Computed values

| formula | symmetry | case | theory | remark | result |
|---|---|---|---|---|---|
| a-In-Zn-O (cation ratio In:Zn = 1:3) | - | Zn atom (bonded to 4 O at 1.96 to 2.05 Å), defect-free, quenched sample 6 | HSE06 on r2SCAN geometries | such values missed their lab check; a learned potential made the glass | QCC C_Q for Zn-67 16.1 MHz |
| PtAl2 | #225 | vacancy-assisted Na migration, on Al's site, paired with a vacancy of Al | PBEsol on r2SCAN geometries | not checked against measurements | vacancy–solute binding energy, positive for attraction 0.33 eV |
| bare β-Ga2O3(010) | - | ordered monolayer of the phosphonic acid C4H11O3P (R-PO(OH)2 → RPO3H* + H*, R = butyl, H* on a surface anion), 2.91 molecules per nm², 2 per cell | rev-vdW-DF2 | not checked against measurements; the uncoated surface has a lower, rebuilt form; protons moved, so the layer isn't quite the equation's product; includes a rearrangement of the surface | monolayer formation energy per molecule from the uncoated substrate and the vapor (negative values favorable) -4.00 eV; reaction energy per unit area relative to the uncoated surface and gas-phase molecules (negative = favorable) -11.6 eV/nm² |
| bare monoclinic HfO2(001) | - | C atom (bonded to H, 2 C and Ru; one of 8 alike) of intact adsorbed RuCp2, coverage 0.95 per nm² | HSE06 ΔSCF on r2SCAN+rVV10 geometries | its lab check passed, but had no case like this; the surface is metastable, as it has a lower form; a bond of the surface opens | C 1s core-level binding energy (CLBE, from the surface's pre-adsorption vacuum level, aligned to one measured peak) 290.75 eV |